DFT results

Ag2Zn3Ga2 (001) surface (C2/m), 13.0 Å thin film
functional: PET-OMAD-S (machine-learned potential)
γ_surf: 0.80 J/m2

CePtSi (100) surface (I41md), 6.1 Å thin film
functional: MACE-MPA-0 (machine-learned potential)
γ_surf: 1.31 J/m2

CuZn3Ga (010) surface (Cmcm), 17.2 Å thin film
functional: PET-MAD-S 1.6 (machine-learned potential)
γ_surf: 0.96 J/m2

Rb2KOCl (110) surface (Cmcm), 7.9 Å thin film
functional: PET-OMAD-S (machine-learned potential)
γ_surf: 0.23 J/m2

YPt2GaSi (100) surface (P4/nmm), 8.3 Å thin film
functional: PBEsol
γ_surf: 1.44 J/m2

Cd4SSe2Te (100) surface (I-42m), 9.2 Å thin film
functional: HSE06
remark: doubtful: the cell's symmetry or starting geometry may have kept it from a lower structure
γ_surf: 0.69 J/m2

HfPd5In4 (110) surface (P4/mmm), 9.4 Å thin film
functional: HSE06
remark: doubtful: it includes the strain energy of another functional's geometry
γ_surf: 0.99 J/m2

Ba3Sr4 (101) surface (I4/mmm), 9.5 Å thin film
functional: vdW-DF3-opt1
remark: doubtful: it includes the strain energy of another functional's geometry
γ_surf: 0.42 J/m2

VAu (010) surface (P21/m), 8.2 Å thin film
functional: HSEsol+SOC
remark: doubtful: it includes the strain energy of another functional's geometry
γ_surf: 1.52 J/m2

WMo2Al8 (100) surface (C2/m), 9.0 Å thin film
functional: r2SCAN+SOC
remark: doubtful: it includes the strain energy of another functional's geometry
γ_surf: 2.44 J/m2

double perovskite Ca2ScSbO6 (010) surface, 8.5 Å thin film
functional: LDA
remark: doubtful: it includes the strain energy of another functional's geometry
γ_surf: 1.66 J/m2

Ag3Cu (P63/mmc), (10-10) surface, 9.7 Å film
functional: WC
remark: doubtful: it includes the strain energy of another functional's geometry
γ_surf: 1.27 J/m2

Ir3Pt (I4/mmm), (100) surface, 3.8 Å film
functional: PET-MAD-S 1.6 (machine-learned potential)
γ_surf: 2.68 J/m2

La2Pd2In (100) surface (P4/mbm), 11.7 Å thin film
functional: r2SCAN+SOC
remark: doubtful: it includes the strain energy of another functional's geometry
γ_surf: 1.21 J/m2

Zr2Ni3CuGa2 (11-20) surface (P3m1), 10.2 Å thin film
functional: PBEsol
γ_surf: 2.10 J/m2

Pd3Ge4 (R-3m), (11-20) surface, 5.9 Å film
functional: r²SCAN
γ_surf: 0.91 J/m2

NiAuSn2 (Pmmn), (100) surface, 3.8 Å film
functional: LDA
remark: doubtful: it includes the strain energy of another functional's geometry
γ_surf: 0.91 J/m2

Mo6Ni7 (10-11) surface (R-3m), 8.0 Å thin film
functional: HSE06
remark: doubtful: it includes the strain energy of another functional's geometry
γ_surf: 2.84 J/m2

Zn2InSb2 (11-20) surface (P-3m1), 4.3 Å thin film
functional: SevenNet-0 (machine-learned potential)
γ_surf: 0.23 J/m2

CaPdIn2 (001) surface (Cmcm), 15.5 Å thin film
functional: vdW-DF2
remark: doubtful: it includes the strain energy of another functional's geometry
γ_surf: 0.62 J/m2

K2VBr6 (C2/m), (110) surface, 11.7 Å film
functional: vdW-DF2
γ_surf: 0.18 J/m2

Ta3MoSi2 (110) surface (Fmm2), 6.5 Å thin film
functional: vdW-DF3-opt2
remark: doubtful: it includes the strain energy of another functional's geometry
γ_surf: 2.66 J/m2

B2 DyAl (110) surface, 5.0 Å thin film
functional: r²SCAN
γ_surf: 0.67 J/m2

Zn2GaNO2 (Cmc21), (100) surface, 9.6 Å film
functional: vdW-DF3-opt1
remark: doubtful: it includes the strain energy of another functional's geometry
γ_surf: 1.01 J/m2

MoNiSi (100) surface (Pnma), 8.9 Å thin film
functional: PET-OMat-S (machine-learned potential)
γ_surf: 2.91 J/m2

Ba3Sr (11-20) surface (P-6m2), 6.4 Å thin film
functional: PET-OMAD-S (machine-learned potential)
γ_surf: 0.28 J/m2

CsNa2F3 (010) surface (Immm), 6.9 Å thin film
functional: r²SCAN
γ_surf: 0.34 J/m2

PrFe2Si2 (101) surface (I4/mmm), 3.6 Å thin film
functional: r²SCAN
γ_surf: 1.93 J/m2

Fe2TlSe2 (100) surface (I4/mmm), 5.4 Å thin film
functional: PBEsol
γ_surf: 0.74 J/m2

RbAlO2 (rubidium aluminate) (I-42d), (110) slab, 15.8 Å thin film
functional: HSE06
γ_surf: 1.17 J/m2

VW2GeSi5 (010) surface (Fmm2), 13.6 Å thin film
functional: r2SCAN+rVV10
remark: doubtful: it includes the strain energy of another functional's geometry
γ_surf: 2.76 J/m2

TiNi8 (100) surface (I4/mmm), 7.4 Å thin film
functional: MEAM (force field)
γ_surf: 2.26 J/m2